crystal; symmetry; theory; remark; γ_surf [J m⁻²]
bismuth uranate (112) surface; Immm; r2SCAN; perhaps lowered by a distortion; 0.44